Calculations on C9H10O2 (P21) with HSE06 yield a calculated band gap of 5.09 eV.